Computed values

* unpassivated Si(100) reconstructed into asymmetric dimers with p(2×2) periodicity, band of the Si-N stretch of N bonded to two C and Si (mixed with the motion of the slab's own bonds; one mode per cell) at the reacting site after the step Hf(NEtMe)4 → Hf(NEtMe)3* + NEtMe*, 1.2 nm² per periodic cell: PBEsol (remark: not checked against measurements; the product may have lower forms; rough, from few k-points) IR intensity per cell summed over both in-plane directions 15 km/mol